{"formula": "Rh4PdCu4Zn7Ge2", "sg": "P4/mmm, tetragonal", "xc": "RPBE", "DFT (RPBE) adsorption energy for H* [eV]": -0.16}
{"formula": "ilmenite-type NaNbO3", "sg": "R-3", "xc": "GGA-PBEsol", "enthalpy of formation [eV/atom]": -2.56, "measured": "NaNbO3 (rhombic, Pbcm): formation enthalpy -1325 kJ/mol (298 K)"}
{"formula": "ScGa3Al2", "sg": "P-3m1, trigonal", "xc": "r2SCAN meta-GGA", "volume [Å3/atom]": 16.9}
{"formula": "SrCa(SO4)2", "sg": "P-1, triclinic", "case": "(010) face", "xc": "r2SCAN meta-GGA", "E_surf [J m⁻²]": 0.33}
{"formula": "URh6Sn", "sg": "P4/mmm", "case": "(112) surface", "xc": "r2SCAN meta-GGA", "E_surf [J m⁻²]": 1.78}
{"formula": "Hf17Ge18", "sg": "P21, monoclinic", "xc": "GGA-PBEsol", "enthalpy of formation [eV/atom]": -0.67}
{"formula": "Zr2Fe3Pd", "sg": "R-3m, rhombohedral", "case": "(10-17) face", "xc": "r2SCAN meta-GGA", "WF [eV]": 3.74}
{"formula": "Ca4SiS2", "sg": "Cmcm, orthorhombic", "xc": "HSE06 hybrid DFT", "calculated minimum vertical gap between the valence and conduction bands [eV]": 0.29}
{"formula": "Ta3Ni11Te2", "sg": "I4/mmm, tetragonal", "xc": "r2SCAN meta-GGA", "volume [Å3/atom]": 14.3}
{"formula": "PtTl2", "sg": "I4/mcm", "case": "(100) surface", "xc": "r2SCAN+rVV10", "E_surf [J m⁻²]": 0.62}
{"formula": "Cu3MnS4", "sg": "P-43m, cubic", "case": "neutral missing Cu atom (v_Cu)", "xc": "r2SCAN meta-GGA", "vacancy-induced Δμ_tot [μ_B]": 0.00}
{"formula": "Sn2GeO6", "sg": "P42/mnm", "xc": "the study of doping limits (r2SCAN, against HSE06's band edges)", "EF − EV at the p-type doping limit [eV]": 0.73, "depth of the n-type pinning level below the bottom of the conduction band [eV]": -1.99}